Simulation summary

## Ag1 Ni1 Pt2 in R-3m, (11-20)-oriented surface, t_film = 8.2 Å
BEEF-vdW results
remark: doubtful: it includes the strain energy of another functional's geometry
surface formation energy: 1.63 J/m2